Calculations on the vacancy–indium complex (Va<sub>N</sub>–In<sub>Ga</sub>) in gallium nitride (charge +2, spin 1/2, about Cs symmetry, nucleus: Ga with 4 N at 1.94 to 1.95 Å, 3.29 Å from the atom with the most spin, mean of 2 alike) with DD-PBE0 on HSE06 geometries (remark: the sign means little, as η is near 1) yield a ⁶⁹Ga quadrupolar coupling constant C<sub>Q</sub> of 5.34 MHz.